We ran r2SCAN on Ca₂YFeO₅ [P6₃/mmc] and found that its density ρ is 4.18 g/cc and its cohesive energy of the solid is 5.92 eV atom⁻¹.
When MnFeGa [P63/mmc] is calculated with r2SCAN, the density ρ is 7.50 g/cc, the cohesive energy of the solid is 3.68 eV atom⁻¹ and the N(E_F) is 0.219 per eV per atom.